DFT results

When CoPd in C2/m, monoclinic (+0.5% (100) biaxial strain) is calculated with PBE, the magnetization M is 1.11 μ_B/atom. When unstrained CoPd (Fm-3m) is measured, the saturation moment per atom is 1.16 μB (extrapolated to 0 K and infinite field, magnetic induction).
When olivine-type CoMgO4Si is calculated with r2SCAN, the magnetization M is 0.00 μ_B/atom.
We ran AM05 on Co3Fe in P4/mmm, tetragonal (-1% (100) biaxial strain) and found that its magnetization M is 1.87 μ_B/atom.
We ran HSE06 on FeSbO4 in Cmmm (-1.2% uniaxial strain along [010]) and found that its magnetization M is 0.00 μ_B/atom.
When MnFePd3Ni3 in P4mm is calculated with PBE, the magnetization M is 1.19 μ_B/atom.
When BrCu2N in P3m1, trigonal is calculated with PBE, the magnetization M is 0.18 μ_B/atom.
When Cu4V2O7 in C2221 is calculated with PBE+U, the magnetization M is 0.00 μ_B/atom.
We ran PBEsol on MnFe in Pm-3m (-3% uniaxial strain along [111]) and found that its magnetization M is 1.50 μ_B/atom.